Computed values

AlGa$_3$Rh$_4$Y$_2$ (space group Amm2, #38) by vdW-DF3-opt2 → density of states N(E) averaged over approximately E$_F$ ± 0.2 eV 0.498 states/eV per atom